{"formula": "YSeF", "sg": "P6_3/mmc", "xc": "SCAN", "theoretical band gap [eV]": 2.23}
{"formula": "VTi2C3", "sg": "P-3m1", "xc": "hybrid DFT (HSE06)", "average volume per atom [Å^3/atom]": 9.5}
{"formula": "HgCdZnMgSe4", "sg": "I-4", "xc": "DFT (PBEsol)", "hole conductivity effective mass (directional harmonic mean) [m_e]": 0.183, "GH [GPa]": 17.22, "aggregate Young's modulus Y (VRH) [GPa]": 46.65, "maximum zone-centre phonon frequency ω_max of the modelled cell [cm-1]": 272.8, "ΔE_mix vs. I-42m Mg2CdHgSe4 and I-42m Zn2CdHgSe4 [meV atom⁻¹]": 0.414, "isotropic Poisson ratio (VRH)": 0.354}
{"formula": "Ba4Y3LuO10", "sg": "Cm", "case": "-3% biaxial strain in the (010) plane", "xc": "vdW-DF-cx", "theoretical direct gap Eg,dir [eV]": 2.544}
{"formula": "YRhPt", "sg": "Imma", "xc": "MACE-MPA-0 (machine-learned potential)", "B0 [GPa]": 151}
{"formula": "WSnBaO6", "sg": "P312", "xc": "DFT (PBEsol)", "lowest optical phonon frequency at Γ (imaginary shown as negative) [cm-1]": 75.63, "mean clamped-ion dielectric constant": 4.161, "polarization-averaged long-wavelength refractive index": 2.040, "birefringence n∥ − n⊥ relative to the optic axis": -0.286}
{"formula": "Ag3NiMg2", "sg": "R-3m", "xc": "DFT (PBEsol)", "ΔEf [eV atom⁻¹]": -0.05}
{"formula": "Tl3ClBr2", "sg": "P-3m1", "xc": "MACE-MPA-0 (machine-learned potential)", "ΔEf [eV atom⁻¹]": -1.05}